At the HSE06 on r2SCAN geometries level, an O atom (neighbours Ga at 1.88 Å (which has 4 O), In at 2.07 Å (5 O), In at 2.12 Å (5 O); 2.76 Å from the defect) at an O vacancy holding one H (charge +1; as H on metal; the missing O was bonded to 2 Ga and 1 Zn; nearest metals Zn at 2.0 Å, Ga at 2.5 Å, Ga at 3.3 Å, In at 3.6 Å and In at 3.7 Å) in low-density amorphous structure of InGaZnO4 at 4.75 grams per cubic centimetre (remark: such values missed their lab check; a learned potential made the glass; includes a lasting rearrangement of the glass) shows a C_Q (e²qQ/h) of ¹⁷O of 5.70 MHz and an EFG asymmetry parameter η of 0.44.